DFT results

Calculations on SnMoS4 (space group Imma) with MACE-MPA-0 (machine-learned potential) yield a bulk modulus of 34 GPa.

With PET-OMAD-S (machine-learned potential), we obtain for SrHfSb2Te2 (space group P4mm) a bulk modulus of 49 GPa.

With r²SCAN+D3(BJ), we obtain for hcp Cd a bulk modulus of 55 GPa. When Cd (P63/mmc) is measured, the bulk modulus is 46.7 GPa (hcp).

Calculations on Ga13Ge2 (space group R-3m) with PET-OMAD-S (machine-learned potential) yield a bulk modulus of 43 GPa.

With DFT-LDA, we obtain for Ga3As2Bi (space group I-4m2) a bulk modulus of 62 GPa.

Calculations on MgZr2N3Br (space group P4/mmm) with PET-OMAD-S (machine-learned potential) yield a bulk modulus of 140 GPa.

With DFT-LDA, we obtain for Ge3S2Te (space group P-3m1) a bulk modulus of 69 GPa.

Calculations on SnSi5C6 (space group Cm) with GFN1-xTB (tight binding) yield a bulk modulus of 197 GPa.

With GFN1-xTB (tight binding), we obtain for Ga3PAs2 (space group Imm2) (at the lattice parameters of In3PAs2) a bulk modulus of 27 GPa.

Calculations on PtCuAl (space group Imm2) with PET-OMat-S (machine-learned potential) yield a bulk modulus of 164 GPa.

Calculations on Sr2LaRuO6 (space group R-3) with DFT (PBEsol) (remark: not the ground state) yield a bulk modulus of 127 GPa.

Calculations on CsW2S6 (space group Fd-3m) with PET-OMAD-S (machine-learned potential) yield a bulk modulus of 59 GPa.

Calculations on Zn3Se2Te (space group Imm2) with Stillinger-Weber (force field) yield a bulk modulus of 75 GPa.

With DFT-LDA, we obtain for CdSnO2 (space group I4mm) a bulk modulus of 90 GPa.

With PET-OMat-S (machine-learned potential), we obtain for RuSi2 (space group Fm-3m) a bulk modulus of 168 GPa.

Calculations on Rh with GFN1-xTB (tight binding) yield a bulk modulus of 194 GPa. Measurements on Rh (Fm-3m) find a bulk modulus of 280.1 GPa (fcc).

With r2SCAN meta-GGA, we obtain for KCaF3 (space group Pm-3m) a bulk modulus of 55 GPa.

With PET-OMAD-S (machine-learned potential), we obtain for BaSrCa2Sn2 (space group Pmn21) a bulk modulus of 28 GPa.

With SevenNet-l3i5 (machine-learned potential), we obtain for PtCu3 (space group Pm-3m) (on the lattice of PtNi3) a bulk modulus of 254 GPa.

Calculations on CoCuAl2 (space group R3m) with PET-OMat-S (machine-learned potential) yield a bulk modulus of 115 GPa.

Calculations on Zn2NiO3 (space group P-3m1) with rigid-ion Morse (force field) yield a bulk modulus of 192 GPa.

Calculations on Si4Ge3C (space group P-43m) with GFN1-xTB (tight binding) yield a bulk modulus of 100 GPa.

With r2SCAN meta-GGA, we obtain for MgHgS2 (space group P4/mmm) a bulk modulus of 79 GPa.

Calculations on AgCu2Sn (space group P3m1) with MACE-MPA-0 (machine-learned potential) yield a bulk modulus of 70 GPa.